Calculated properties

Formula	Space group	Theory	Mean atoms-in-molecules (AIM) charge on Ca [e]	Mean atoms-in-molecules (AIM) charge on Y [e]	Mean atoms-in-molecules (AIM) charge on Mg [e]	Mean atoms-in-molecules (AIM) charge on Zn [e]
CaYMgZn	P4mm, no. 99	r²SCAN	1.24	1.20	-0.78	-1.67